Y2Co3Si5(110) surface (C2/c), top layer a half layer of Y, then Si | r²SCAN | work function: 3.90 eV